First-principles data

- InAl₄P₃Sb₂(11-20) in R3m, 4.1 Å thick: hybrid DFT (HSE06) calculated band gap 2.48 eV